Computed values

| crystal | symmetry | system | functional | remark | result |
|---|---|---|---|---|---|
| Sc solute at the (11-21)[1-100] symmetrical tilt grain boundary in hcp Ru | - | Γ = 1/0.84 atoms/nm² | RPBE | only its sign in r2SCAN was checked against measurements | Rice-Wang change in work of separation per solute atom, solute left in its as-cleaved position (negative if embrittling) -1.00 eV |
| amorphous Si₄₆N₃₂C₂₆H₂₈ (SiCN:H, [H] = 21 at.%) | - | one Kr atom, at the bottleneck of one simulation cell, in a ring of 9 Si, 4 C and 5 N atoms, centered 1.28 Å from the nearest atom of the unperturbed glass, shortest contact Kr–H 2.17 Å | PBE0-D3(BJ) on r2SCAN+rVV10 geometries | not checked against measurements; the glass is a bond-switching model | activation energy for permeation, from the gas phase to the top of the easiest path through the glass 3.23 eV; diffusion energy barrier ΔE_diff (top of the easiest pathway through the glass, with the lowest-energy site as zero) 2.96 eV |
| one Mo atom on free-standing monolayer 1T-PtSe2 with one Pt vacancy | - | where it lands from below | r2SCAN+rVV10 | - | Bader charge of Mo 1.20 e; Hirshfeld moment on Mo 1.53 μ_B; net spin moment 2 μ_B; shortest Mo-Se distance 2.50 Å |
| cubic Fe (iron) | Im-3m, #229 | sheared along [1-10] on (110), cell otherwise free to relax | RPBE | not checked against measurements; functionals differ widely for this metal | engineering shear strain γ at the ideal shear strength 15.8 % |